Computed values

oxygen vacancy (V_O) in amorphous indium gallium zinc oxide with In:Ga:Zn = 4:1:1, model 2 (174 atoms/cell), Fermi level at E_C, reservoir ½O2 / HSE06 hybrid DFT (remark: a learned potential made the glass; not checked against measurements; the highest saddle's energy is only estimated; corrected for the glass's own relaxation) / E_f + E_m (lowest formation energy, long-range migration barrier), q = +2: 3.20 eV
rutile-type TiO2 with 1 Hf substituted for Ti per 8 formula units, pseudomorphic (101) film on RuO2, P-1 phase, ideal rutile frame / r²SCAN+rVV10 (remark: this method missed its lab check; for one orientation of the dopants; r2SCAN+rVV10 missed a lab check of how strain shifts anatase's soft mode; undoped rutile TiO2 comes out much too soft) / soft TO mode frequency for E ∥ a: 43 cm⁻¹ / soft-mode frequency (E ∥ b): 43 cm⁻¹ / wavenumber of the soft transverse optical phonon polarised along c: 43 cm⁻¹ / proportion of the ionic dielectric response along a arising from the soft phonon: 0.57 / soft-mode share of the b-axis lattice permittivity: 0.46 / relative contribution of the soft mode to the lattice dielectric constant along c: 0.28
gas-phase reaction e + CCl3Br → CCl3 + Br⁺ + 2e / CCSD(T)//ωB97X-D3(BJ) / thermochemical threshold at 0 K: 13.93 eV
fluorine-terminated silicon (111) with one Si-F bond per top-layer atom, etch step (*Si)2SiF2 + H2O(g) → (*Si)SiF2(OH) + *SiH (H2O breaking the Si-Si back bond; once the site has reacted with 1 F2), cell area 1.15 nm² / HSE06-D3(BJ)//r²SCAN+rVV10 (remark: an adsorbed atom starts beneath the surface; its k-points omit Γ, so the gap may be too wide) / calculated E_gap (thin slab, incl. surface states, before reaction): 1.90 eV / vacuum-referenced highest occupied eigenvalue of the slab prior to the step: -7.34 eV / slab LUMO energy vs. vacuum before the reaction step: -5.44 eV
decomposition of surface-bound CHCHCCH to surface-bound CHCHCC and hydrogen adatom on Cu(111) / rev-vdW-DF2 (remark: this method missed its lab check) / intrinsic activation energy of the surface step, from the adsorbed reactant: 1.34 eV
reaction RuCp(CO)2* → RuCp(CO)* + CO* on Ru(0001) / optB88-vdW//rev-vdW-DF2 (remark: the same calculation in rev-vdW-DF2 missed its lab check) / intrinsic activation energy of the surface step, from the adsorbed reactant: 0.20 eV
bare (0001) surface of α-Al2O3, reaction MoCl5 → MoCl4* + Cl* (dissociative adsorption), 1.37 nm² supercell / HSE06-D3(BJ)//r²SCAN+rVV10 (remark: not checked against measurements) / adsorption energy prior to reaction, negative for binding: -3.32 eV / ΔE_rxn from the separated reactants to the product, at the most favourable site found: -3.87 eV
gaseous C2HF, name: fluoroacetylene / ωB97M-V//ωB97X-D3(BJ) (remark: not checked against measurements; unsure, as CCSD(T) disagrees; the ion is at best metastable) / VDE of the anion: 1.44 eV
GeSi3 (P-4m2), Pd on Ge's site, an ordered alloy / r²SCAN with HSE06 band edges (remark: this method missed its lab check on levels) / E_ZPL (electron capture, initial charge +1): 0.68 eV / lattice relaxation energy for electron capture by the +1 charge state: 0.14 eV / mean energy of the phonons coupled to electron capture by a center of charge +1: 30 meV / lower bound on the HR factor for electron capture at charge +1: 4.6 / configuration-coordinate crossing-point barrier for electron capture by the +1 charge state: 0.52 eV / spectral width of the emission at T = 300 K (e⁻ capture, initial q = +1): 0.21 eV
SiI3OCH3* → SiI2OCH3* + I* on the Si-terminated TaSi2(10-12) surface / rev-vdW-DF2 / breaking Si-I bond distance at the TS: 2.77 angstrom / magnitude of the imaginary vibrational wavenumber at the saddle point, slab kept rigid: 39 cm⁻¹ / net Bader charge on the adsorbate in the activated complex: -0.25 e / E_ZPE(TS) − E_ZPE(IS): -0.02 eV
gaseous Se(vinyl)2, name: divinylselenium / ωB97M-V without VV10//ωB97X-D3(BJ) / dipole moment μ: 0.87 D
Al7ScN8 (Cm), O_{i}, chemically ordered alloy / DD-RSH-CAM (remark: a lower state may be missing; the carriers may be the host's own; a charge may not be stable; this method missed its lab check) / q_max (stable charge states): 2 e
t-phase Hf0.5Zr0.5O2 (P42/nmc) with 12.5% Dy (cation-site basis) and 3.12% compensating O vacancies (O-site basis), fully relaxed, single Hf14Zr14Dy4O62 SQS / HSE06 hybrid DFT (remark: not checked against measurements; the tetragonal cell is distorted, and is tetragonal only on average; nearer to cubic than to tetragonal) / minimum pseudocubic lattice parameter: 5.122 angstrom / second-longest pseudocubic lattice parameter: 5.134 angstrom / length of the longest pseudocubic cell edge: 5.137 angstrom
(501)[010] symmetric tilt GB in C11b-structure WSi2 / r2SCAN meta-GGA / minimum Si-Si distance: 2.26 angstrom / minimum Si-W distance: 2.50 angstrom / minimum W-W distance: 2.87 angstrom
molecular H2 interstitial defect in amorphous GaZnO (Ga/Zn = 1/1) / r2SCAN meta-GGA (remark: a learned potential made the glass; not checked against measurements) / standard deviation across sites adjoining voids of the lowest barrier height ΔE‡ for one-step conversion of H2 to M–H plus hydroxyl (net charge 0): 0.35 eV / standard deviation across sites adjoining voids of the lowest barrier height ΔE‡ for one-step relocation of H2 (net charge 0): 0.42 eV
Pd2YO4 (I4_1/a), r2SCAN lattice parameters and atomic positions / PBEsol + Boltzmann transport with a constant relaxation time (remark: the same calculation in r2SCAN missed its lab check on Hall coefficients for a constant mean free path; the mean Hall coefficient's sign depends on the scattering that is assumed; so anisotropic that a polycrystal's value can lie far from the mean) / ordinary Hall coefficient R_0 at 295 K in a weak field parallel to a (negative for electron-like carriers): -4.18 ×10⁻¹⁰ m³/C / ordinary part of the weak-field Hall coefficient at 295 K for H//c (R_H < 0 if electron-like): 0.235 ×10⁻¹⁰ m³/C / ordinary Hall coefficient R_0 in the weak-field limit at 295 K, averaged over directions (negative for electron-like carriers): -2.71 ×10⁻¹⁰ m³/C